Formula; Space group; System; Functional; Remark; Result
Ca2PI; R-3m; -; PBE+D3(BJ); -; effective mass of electrons 0.43 m0
NiAs-type nickel bismuthide; -; +1.6% biaxial strain parallel to (11-20); DFT-PBEsol; -; atomic volume 19.1 Å³ per atom
ordered Ba0.5Sr0.5Al4; Cmmm, orthorhombic; -; DFT-HSE06; -; computed bandgap energy 0.00 eV
AlGaNAs; P-6m2; -; PBE+D3(BJ); doubtful; length of lattice vector c 6.700 angstrom
ordered Mg0.5Zn0.5S; Cm, monoclinic; +2.4% biaxial strain parallel to (001); DFT-r2SCAN; -; atomic volume 21.7 Å³ per atom
Sn3MgO4; Cm, monoclinic; -; SevenNet-l3i5+D3(BJ) (machine-learned potential); doubtful: it relaxed to a cell whose proportions differ from the given one's by over 8%; atomic volume 15.5 Å³ per atom
Ti3MoGe4; R3, rhombohedral; -; MACE-MPA-0 (machine-learned potential); -; "VRH shear modulus G 48.45 GPa; E_VRH 131.3 GPa; elastic constant C11 208.9 GPa; elastic constant C12 110.7 GPa; elastic constant C13 119.7 GPa; elastic constant C33 243.1 GPa"
HfSi5N8; I-4, tetragonal; -; GFN1-xTB (tight binding); -; computed Eg^dir 2.090 eV
In5SbSe2Te7; P3m1, trigonal; -; r2SCAN+rVV10; -; electronic density of states near the Fermi level (within about 0.4 eV) 0.264 states/eV per atom
ordered Mg0.5Zn0.5CrO4; P2, monoclinic; -; DFT-PBE; doubtful; mh* (harmonic average over directions) 1.039 m0
YScSi2O7; C2; +1% uniaxial strain along [100]; DFT-PBEsol; -; atomic volume 12.2 Å³ per atom
Hf2TiNbN4; Pmn21; +1% biaxial strain in the (001) plane; DFT-PBE; -; atomic volume 11.1 Å³ per atom